Computed values

r2SCAN on HSE06 geometries predicts that the (Mn_Ga–Ca_Ga) defect complex in wurtzite GaN in No. 186 (charge +1, spin 1, about Cs symmetry, nucleus: Mn with 4 N at 1.73 to 1.83 Å, part of the defect and with the most spin) (remark: not checked against measurements) has a manganese-55 quadrupolar coupling constant of 16.7 MHz.